We ran DFT-HSE06 on rhombohedral CaGeF$_{6}$ (R$\bar{3}$, rhombohedral) and found that its calculated band gap is 9.0 eV.
We ran DFT-HSE06 on tetragonal Cu$_{2}$AlBS$_{4}$ (I$\bar{4}$, tetragonal) and found that its calculated band gap is 3.0 eV.
When cubic arsenic (I$\bar{4}$3m, cubic) is calculated with DFT-HSE06, the calculated band gap is 2.8 eV. When As (amorphous) is measured, the band gap is 1.18 eV (300 K).
We ran DFT-HSE06 on monoclinic Cs$_{2}$Ca$_{3}$Br$_{8}$ (C2/m, monoclinic) and found that its calculated band gap is 5.7 eV.
When rhombohedral Pb$_{4}$SnSe$_{5}$ (R$\bar{3}$m, rhombohedral) is calculated with DFT-HSE06 (remark: without spin-orbit coupling), the calculated band gap is 0.5 eV.
When Sr3RuO6 (R-3) is calculated with r2SCAN+U, the calculated band gap is 0.3 eV.
We ran DFT-r2SCAN on Zr2MoCd (Fm-3m) and found that its calculated band gap is 0.0 eV.
When orthorhombic Co$_{2}$Sc$_{2}$O$_{3}$S$_{2}$ (Imm2, orthorhombic) is calculated with DFT-HSE06, the calculated band gap is 0.0 eV.